Calculated properties

compound & symmetry & method & result \\
\hline
triclinic CoEr6Br10 & P-1 & r2SCAN+rVV10 & net non-4f magnetic moment 1 μB per formula unit; non-4f contribution to the magnetisation 0.024 T \\
infinite-layer NiNdO2 & - & r2SCAN+U & net non-4f magnetic moment 0.00 μB per formula unit \\